Simulation summary

1. alpha-cristobalite SiO2 (101) surface, single silanol coverage 4.9 /nm², reaction O-Zr(C5H5)(NMe2)2* → O-Zr(C5H5)(NMeCH2)* + HNMe2 (hydrogen transfer between ligands; following O-H* + ZrCp(NMe2)3 → O-Zr(C5H5)(NMe2)2* + HNMe2; the grafted Zr is bonded to one O of the surface), 1.63 nm² supercell: HSE06-D3(BJ)//r2SCAN+rVV10 (remark: not checked against measurements) forward reaction barrier, Ea,fwd 1.48 eV, reverse activation energy from the adsorbed products 0.88 eV
2. 2×1-reconstructed Si(100) with both atoms of each dimer terminated by one H apiece, reaction Si-H* + SnCl4 → Si-Cl* + SnHCl3, surface cell area 1.18 nm²: r2SCAN+rVV10 (remark: this method missed its lab check on barriers) reaction barrier from the adsorbed state 1.01 eV, transition-state level, with the zero of energy at the separated reactants 0.63 eV